First-principles data

We ran PBEsol on HgTlAlSeTe3 [P1] (remark: without LO-TO splitting) and found that its highest-frequency Γ mode without LO–TO splitting is 337 cm⁻¹.